First-principles data

ωB97M-V//ωB97X-D3(BJ) gives the dissociative attachment process e + Y(SiH3)Cl2 → Cl⁻ + Y(SiH3)Cl in the gas phase (remark: not checked against measurements) a reaction threshold energy from thermochemistry at 0 K of 1.83 eV.

B2GP-PLYP-D3(BJ)//ωB97X-D3(BJ) predicts that the dissociative attachment process e + SiFCl3 → F⁻ + SiCl3 in the gas phase (remark: not checked against measurements) has a reaction threshold energy from thermochemistry at 0 K of 3.18 eV.

B2GP-PLYP-D3(BJ)//ωB97X-D3(BJ) gives the gas-phase DEA reaction PbOCl + e⁻ → PbO⁻ + Cl (remark: not checked against measurements) a reaction threshold energy from thermochemistry at 0 K of 0.90 eV.

r2SCAN-D4//ωB97X-D3(BJ) gives the gas-phase dissociative electron attachment e⁻ + SiHMeCl → SiHCl⁻ + CH3 (remark: not checked against measurements) a reaction threshold energy from thermochemistry at 0 K of 1.22 eV.

ωB97M-V//ωB97X-D3(BJ) predicts that the gas-phase ion-pair dissociation e⁻ + TeBr2 → TeBr⁺ + Br⁻ + e⁻ (remark: not checked against measurements) has a reaction threshold energy from thermochemistry at 0 K of 7.42 eV.

PBE0-D3(BJ)//ωB97X-D3(BJ) gives the dissociative (e,2e) reaction of gas-phase CuCl(NH2) leading to neutral Cu(NH2) and the Cl⁺ ion (remark: not checked against measurements; the double hybrid and the other functionals disagree) a reaction threshold energy from thermochemistry at 0 K of 16.62 eV.

ωB97M-V//ωB97X-D3(BJ) gives the dissociative attachment process e + AsF3 → F⁻ + AsF2 in the gas phase (remark: not checked against measurements) a reaction threshold energy from thermochemistry at 0 K of 1.62 eV.

CCSD(T)//ωB97X-D3(BJ) predicts that the dissociative attachment process e + NbCl2 → Cl⁻ + NbCl in the gas phase (remark: not checked against measurements) has a reaction threshold energy from thermochemistry at 0 K of 1.60 eV.

B2GP-PLYP-D3(BJ)//ωB97X-D3(BJ) gives the gas-phase electron–SiH(NH2) collision process yielding the Si(NH2)⁺ fragment ion, a neutral H atom and 2 free electrons (remark: not checked against measurements) a reaction threshold energy from thermochemistry at 0 K of 9.90 eV.

B2GP-PLYP-D3(BJ)//ωB97X-D3(BJ) gives the gas-phase dissociative ionization e⁻ + GeMe2(vinyl) → GeMe(vinyl) + CH3⁺ + 2 e⁻ (remark: not checked against measurements) a reaction threshold energy from thermochemistry at 0 K of 11.74 eV.

PBE0-D3(BJ)//ωB97X-D3(BJ) predicts that the gas-phase dissociative electron attachment e⁻ + ZnF(OH) → Zn(OH)⁻ + F (remark: not checked against measurements) has a reaction threshold energy from thermochemistry at 0 K of 3.62 eV.

PBE0-D3(BJ)//ωB97X-D3(BJ) gives the gas-phase dissociative electron attachment e⁻ + Si(iBu)F2 → SiF2 + iBu⁻ (remark: not checked against measurements) a reaction threshold energy from thermochemistry at 0 K of 1.86 eV.

B2GP-PLYP-D3(BJ)//ωB97X-D3(BJ) gives the gas-phase ion-pair formation e⁻ + SnF4(thf) → SnF3(thf)⁺ + F⁻ + e⁻ (thf: tetrahydrofuran) (remark: not checked against measurements) a reaction threshold energy from thermochemistry at 0 K of 8.77 eV.

ωB97M-V//ωB97X-D3(BJ) gives the gas-phase electron–CFBrI collision process yielding the CBrI⁺ fragment ion, a neutral F atom and 2 free electrons (remark: not checked against measurements) a reaction threshold energy from thermochemistry at 0 K of 12.79 eV.

PBE0-D3(BJ)//ωB97X-D3(BJ) predicts that the gas-phase dissociative electron attachment e⁻ + ZrF2(NMe2) → ZrF2 + NMe2⁻ (remark: not checked against measurements; a ground state's spin is unsure) has a reaction threshold energy from thermochemistry at 0 K of 3.64 eV.

ωB97M-V//ωB97X-D3(BJ) gives dissociative electron attachment to gas-phase TaCl4(OCH2CF3) forming OCH2CF3⁻ and TaCl4 (remark: not checked against measurements) a reaction threshold energy from thermochemistry at 0 K of 1.47 eV.

B2GP-PLYP-D3(BJ)//ωB97X-D3(BJ) predicts that the gas-phase dissociative ionization e⁻ + GeH(NMe2) → Ge(NMe2) + H⁺ + 2 e⁻ (remark: not checked against measurements) has a reaction threshold energy from thermochemistry at 0 K of 16.45 eV.

B2GP-PLYP-D3(BJ)//ωB97X-D3(BJ) gives the gas-phase ion-pair formation e⁻ + Mo(NtBu)2(NMe2) → Mo(NtBu)2⁺ + NMe2⁻ + e⁻ (remark: not checked against measurements; spin-contaminated) a reaction threshold energy from thermochemistry at 0 K of 9.83 eV.

PBE0-D3(BJ)//ωB97X-D3(BJ) predicts that the gas-phase ion-pair formation e⁻ + SnCl4(PMe3) → SnCl3(PMe3)⁺ + Cl⁻ + e⁻ (remark: not checked against measurements) has a reaction threshold energy from thermochemistry at 0 K of 6.04 eV.

PBE0-D3(BJ)//ωB97X-D3(BJ) gives the gas-phase dissociative electron attachment e⁻ + Pt(MeCp)Me3 → Pt(MeCp)Me2⁻ + CH3 (remark: not checked against measurements) a reaction threshold energy from thermochemistry at 0 K of 0.67 eV.

ωB97M-V//ωB97X-D3(BJ) gives the gas-phase dissociative ionization e⁻ + TeH(tBu) → TeH + tBu⁺ + 2 e⁻ (remark: not checked against measurements) a reaction threshold energy from thermochemistry at 0 K of 8.56 eV.

ωB97M-V//ωB97X-D3(BJ) predicts that the gas-phase dissociative electron attachment e⁻ + GeFCl3 → GeCl3⁻ + F (remark: not checked against measurements) has a reaction threshold energy from thermochemistry at 0 K of 1.19 eV.

r2SCAN-D4//ωB97X-D3(BJ) gives the gas-phase dissociative ionization e⁻ + InH2(OEt) → InH(OEt)⁺ + H + 2 e⁻ (remark: not checked against measurements) a reaction threshold energy from thermochemistry at 0 K of 9.66 eV.

PBE0-D3(BJ)//ωB97X-D3(BJ) gives the gas-phase ion-pair formation e⁻ + 2-C4F8 → CF3CFCCF3⁺ (rearranged) + F⁻ + e⁻ (parent molecule: (E)-octafluoro-2-butene) (remark: not checked against measurements) a reaction threshold energy from thermochemistry at 0 K of 9.83 eV.